compound  space group  case  method  remark  result
beta-chromium heminitride  P$\bar{3}$1m, No. 162  -  HSE06  -  DOS within ~0.4 eV of E$_{F}$ 0.621 states/eV per atom
hexagonal SrNi$_{2}$Ge  P6$_{3}$/mmc, No. 194  neutral nickel vacancy, 32-site supercell  BEEF-vdW  -  DOS within ~0.4 eV of E$_{F}$ 0.617 states/eV per atom
VCo2Pt  P4/mmm  Cu substituting for Co, 1 in 16  r²SCAN  doubtful  DOS within ~0.4 eV of E$_{F}$ 0.716 states/eV per atom; spin polarization near E$_{F}$ -77.15 %; total spin magnetic moment of the cell 5.172 Bohr magnetons; largest local magnetic moment (spin contribution) 1.735 Bohr magnetons
tetragonal Cs$_{2}$PbCrCl$_{6}$  I4/m, No. 87  bismuth-on-lead substitution, 1-in-4 replacement  HSE06  doubtful: the run may have ended in a false, metastable or unconverged electronic or spin state  DOS within ~0.4 eV of E$_{F}$ 0.102 states/eV per atom
monoclinic Co$_{13}$Pd  Cm, No. 8  neutral cobalt vacancy (site 1 of 13), 42-site supercell  PBEsol  -  DOS within ~0.4 eV of E$_{F}$ 0.992 states/eV per atom; spin polarization near E$_{F}$ -55.58 %; total spin magnetic moment of the cell 62.92 Bohr magnetons; largest local magnetic moment (spin contribution) 1.768 Bohr magnetons
hexagonal Mn$_{4}$AuC$_{2}$As  P$\bar{6}$m2, No. 187  rhenium-on-manganese substitution (site 1 of 2), 1-in-16 replacement  PBEsol  -  DOS within ~0.4 eV of E$_{F}$ 0.589 states/eV per atom; spin polarization near E$_{F}$ -21.65 %; total spin magnetic moment of the cell 30.58 Bohr magnetons; largest local magnetic moment (spin contribution) 2.164 Bohr magnetons
ZrSi2  C2/c  Ga substituting for Si (next to 2 Si and 6 Zr), 1 in 20  HSE06  -  DOS within ~0.4 eV of E$_{F}$ 0.178 states/eV per atom
Cu2TiTe3  P21/m  -  r²SCAN+D3(BJ)  -  DOS within ~0.4 eV of E$_{F}$ 0.266 states/eV per atom
orthorhombic Ti$_{5}$B$_{6}$  Cmmm, No. 65  -  HSE06  doubtful: the average over energy may be far from the value at the Fermi level itself, and can even change the other way  DOS within ~0.4 eV of E$_{F}$ 0.301 states/eV per atom
monoclinic PdNb$_{2}$TeSe$_{5}$  Cm, No. 8  -  rev-vdW-DF2  -  DOS within ~0.4 eV of E$_{F}$ 0.232 states/eV per atom
trigonal ordered Sn$_{0.125}$Ge$_{0.25}$Si$_{0.625}$  P3m1, No. 156  cobalt-on-silicon substitution (site 4 of 10), 1-in-30 replacement  TM  -  DOS within ~0.4 eV of E$_{F}$ 0.160 states/eV per atom
orthorhombic Mn$_{5}$Co$_{6}$Si  Immm, No. 71  -  PBEsol  -  DOS within ~0.4 eV of E$_{F}$ 0.652 states/eV per atom; spin polarization near E$_{F}$ 74.98 %; largest local magnetic moment (spin contribution) 2.781 Bohr magnetons
rhombohedral Mn$_{3}$FeS$_{6}$  R$\bar{3}$, No. 148  titanium-on-manganese substitution (site 1 of 2), 1-in-9 replacement  LDA  -  DOS within ~0.4 eV of E$_{F}$ 0.882 states/eV per atom; spin polarization near E$_{F}$ -36.71 %; total spin magnetic moment of the cell 31.08 Bohr magnetons; largest local magnetic moment (spin contribution) 3.136 Bohr magnetons
NbNi2  Fd-3m  Ti substituting for Nb, 1 in 8  r²SCAN  -  DOS within ~0.4 eV of E$_{F}$ 0.980 states/eV per atom; spin polarization near E$_{F}$ 8.87 %
Ta3MoC2  P3m1  N substituting for C (next to 3 Mo and 3 Ta), 1 in 8  LDA  -  DOS within ~0.4 eV of E$_{F}$ 0.364 states/eV per atom
tetragonal LaRhPdSi$_{2}$  I$\bar{4}$m2, No. 119  -  PBEsol  -  DOS within ~0.4 eV of E$_{F}$ 0.701 states/eV per atom
tetragonal Sc$_{4}$O$_{5}$  I4/m, No. 87  neutral hydrogen interstitial, 36-site supercell  PBEsol  -  DOS within ~0.4 eV of E$_{F}$ 0.283 states/eV per atom
tetragonal Y$_{2}$HfIrSi$_{2}$  P$\bar{4}$m2, No. 115  -  PBEsol  -  DOS within ~0.4 eV of E$_{F}$ 0.751 states/eV per atom
AlPt13Pd2  P4/mmm  far pair  r²SCAN  -  DOS within ~0.4 eV of E$_{F}$ 1.214 states/eV per atom; defect–defect interaction energy (negative if attractive) 0.165 eV
Mg7Ga4  P-6m2  neutral Ga vacancy (10-fold site), 33-atom cell  PBEsol  -  DOS within ~0.4 eV of E$_{F}$ 0.348 states/eV per atom
monoclinic GeSi$_{5}$C$_{6}$  Cm, No. 8  aluminum-on-silicon substitution (site 4 of 5), x_Al = 4%  r²SCAN+D3(BJ)-ATM  -  DOS within ~0.4 eV of E$_{F}$ 0.064 states/eV per atom
tetragonal Pt$_{2}$AgGa  P4/mmm, No. 123  -  SOGGA  -  DOS within ~0.4 eV of E$_{F}$ 0.261 states/eV per atom
rhombohedral B$_{6}$C  R$\bar{3}$m, No. 166  zinc-on-boron substitution (next to 1 C), 1-in-48 replacement  LDA  -  DOS within ~0.4 eV of E$_{F}$ 0.134 states/eV per atom
tetragonal Ti$_{2}$CuSn  P4/mmm, No. 123  neutral tin vacancy, 32-site supercell  HSE06  -  DOS within ~0.4 eV of E$_{F}$ 0.763 states/eV per atom
triclinic SrMg$_{11}$Pt  P$\bar{1}$, No. 2  -  HSE06  -  DOS within ~0.4 eV of E$_{F}$ 0.428 states/eV per atom
tetragonal Y$_{2}$Pt$_{4}$CuGe$_{3}$  P$\bar{4}$m2, No. 115  -  PBEsol  -  DOS within ~0.4 eV of E$_{F}$ 0.553 states/eV per atom
rhombohedral Ba$_{8}$Rh$_{3}$Ag  R$\bar{3}$m, No. 166  neutral native barium interstitial, 24-site supercell  r²SCAN+SOC  -  DOS within ~0.4 eV of E$_{F}$ 0.683 states/eV per atom
Pd5Cu4  I4/mmm  neutral Pd vacancy (next to 6 Cu and 6 Pd), 27-atom cell  BEEF-vdW  -  DOS within ~0.4 eV of E$_{F}$ 0.872 states/eV per atom
monoclinic YHf$_{5}$N$_{6}$  C2/m, No. 12  neutral native nitrogen interstitial, 36-site supercell  r²SCAN+SOC  -  DOS within ~0.4 eV of E$_{F}$ 0.226 states/eV per atom
full-Heusler Co$_{2}$FeAl  -  arsenic-on-aluminum substitution, 1-in-8 replacement  HISS  -  DOS within ~0.4 eV of E$_{F}$ 0.269 states/eV per atom; spin polarization near E$_{F}$ -6.90 %; total spin magnetic moment of the cell 42.09 Bohr magnetons; largest local magnetic moment (spin contribution) 3.260 Bohr magnetons
orthorhombic Hf$_{4}$Fe$_{4}$Ir$_{2}$Rh$_{2}$AlIn$_{3}$  Fmm2, No. 42  -  r²SCAN  -  DOS within ~0.4 eV of E$_{F}$ 0.280 states/eV per atom; alloy formation enthalpy from the P$\bar{4}$m2 parent compounds Hf$_{2}$Fe$_{2}$IrRhAl$_{2}$ and Hf$_{2}$Fe$_{2}$IrRhIn$_{2}$ 2.492 meV atom⁻¹
tetragonal ZrNbZn$_{6}$  P4/mmm, No. 123  silver-on-zinc substitution (next to 4 Nb and 8 Zn), 1-in-24 replacement  HSE06  -  DOS within ~0.4 eV of E$_{F}$ 0.410 states/eV per atom